DFT results

TiZrPb₂O₆ (R3m, no. 160), Cd incorporated on the Pb sublattice, Wyckoff 3a site, 9-fold coordinated by O, mean neighbour distance 2.77 Å | DD-RSH-CAM (remark: this charge state isn't settled) | nearest-neighbor Cd-O distance (charge state +4): 2.28 Å | Δr(Cd) from the lattice site, q = +4: 0.50 Å | nearest-neighbor Cd-O distance (charge state +3): 2.27 Å | Δr(Cd) from the lattice site, q = +3: 0.57 Å | nearest-neighbor Cd-O distance (charge state +2): 2.27 Å | Δr(Cd) from the lattice site, q = +2: 0.43 Å